Calculated properties

At the rVV10 level, C4H3N3 (space group Pc, No. 7) (under 3 GPa pressure) (remark: without LO-TO splitting) shows a maximum zone-center phonon frequency (no LO-TO splitting) of 3210 1/cm.
According to optB88-vdW, 75R-carborundum (space group R3m, No. 160) has a calculated E_g^dir of 3.234 eV. In the lab, SiC (cubic, F-43m) shows a smallest direct gap of 6.0 eV (300 K).
According to MEAM (force field), Cr3Ni (space group Pm-3n, No. 223) has a polycrystalline shear modulus in the Voigt-Reuss-Hill approximation of 111.7 GPa, a polycrystalline Young's modulus (Hill) of 281.9 GPa, a c11 of 457.3 GPa, a c12 of 67.25 GPa, a c44 of 75.54 GPa and a VRH Poisson's ratio of 0.262.
According to r2SCAN, Hf2PtNiSi4 (space group Pm) (+0.75% biaxial strain in the (001) plane) has a volume of 14.8 Å3/atom.
At the r2SCAN level, Cd3MgSSe3 (space group P3m1, No. 156) shows a frequency of the lowest Γ-point optical mode (negative values denote imaginary frequencies) of 29.42 1/cm.
At the optPBE-vdW level, TaW3Se8 (space group Pmm2, No. 25) shows a volume of 22.1 Å3/atom.
According to PBEsol, Co2As (space group I4/mmm) has a formation enthalpy of -0.17 eV atom⁻¹. When Co2As (phase not stated) is measured, the formation enthalpy is -13.5 kcal/mol (298 K).
According to PBEsol, Al8PAs3Sb4 (space group C2, No. 5) has a directional harmonic mean hole mass ⟨1/m_h*⟩⁻¹ of 0.238 m_e, a polycrystalline shear modulus in the Voigt-Reuss-Hill approximation of 34.11 GPa, a polycrystalline Young's modulus (Hill) of 86.84 GPa, a VRH Poisson's ratio of 0.273 and an estimated Vickers hardness (empirical correlation) of 5.150 GPa.
According to r2SCAN, CoAg7 (space group Fm-3m) (on the lattice of CoPd7) (remark: doubtful) has a polycrystalline shear modulus in the Voigt-Reuss-Hill approximation of 62.63 GPa, a polycrystalline Young's modulus (Hill) of 171.2 GPa, a c11 of 257.6 GPa, a c12 of 193.1 GPa, a c44 of 97.42 GPa and a VRH Poisson's ratio of 0.367.
According to GFN1-xTB (tight binding), PdAg6 (space group R-3m, No. 166) has a volume of 18.6 Å3/atom.
At the WC level, SnZrO3 (space group Amm2, No. 38) shows an effective mass of electrons of 0.36 m_e.
According to r2SCAN, ScGa2AlN4 (space group Pm, No. 6) has a unit-cell parameter a of 5.208 Å, a b lattice parameter of 3.244 Å, a lattice parameter c of 5.637 Å, a theoretical density of 4.662 g/cc, an average nearest-neighbour interatomic distance of 1.932 Å and a lattice parameter β (conventional cell) of 90.40 °.